Task: estimate the PET-MAD-S 1.6+D3(BJ) (machine-learned potential) result for a (110)-oriented surface of LiBi<sub>3</sub>O<sub>4</sub>At<sub>2</sub> [Amm2, no. 38] (d<sub>slab</sub> = 7.9 Å).
Answer: surface energy γ 0.6 J m⁻²